Calculated properties

Formula, Space group, Theory, Remark, Zone-center transverse-optic mode frequency ωTO [cm-1], expt.
calomel (HgCl), -, revPBE, it relaxed far from the starting structure; the highest polar mode's, 269, -
ceria (CeO2), Fm-3m, SCAN, -, 257, zone-centre TO phonon 274 cm⁻¹ (F1u mode)
ilmenite NiTiO3, -, HSEsol, the highest polar mode's, 712, -
B1 RbI, -, HSEsol, -, 74.3, zone-centre TO phonon 75 cm⁻¹ (infrared reflectivity oscillator fit)
cubic Ag2MoO4, -, PBE+D3, D3 may have made this false; the highest polar mode's, 764, -
zinc-blende ZnS, F-43m, r2SCAN-L, -, 268, "zone-centre TO phonon 274 cm⁻¹ (zincblende, 298 K, Raman scattering)"
2H-AlN, -, DFT-PBE, the highest polar mode's, 648, "zone-centre TO phonon 673 cm⁻¹ (wurtzite, E1, low temperature, first-order Raman scattering)"
cubic ZrO2, Fm-3m, BLYP, -, 201, zone-centre TO phonon 354 cm⁻¹ (fluorite)
rocksalt YbS, -, BLYP, -, 184, "zone-centre TO phonon 203 cm⁻¹ (77 K, IR)"
rocksalt NaF, -, BLYP, -, 221, "zone-centre TO phonon 245 cm⁻¹ (rock-salt, far-IR reflectance)"
rocksalt EuS, Fm-3m, BEEF-vdW, -, 177, zone-centre TO phonon 178 cm⁻¹ (300 K)
wakefieldite (YVO4), -, HSEsol, the highest polar mode's, 846, -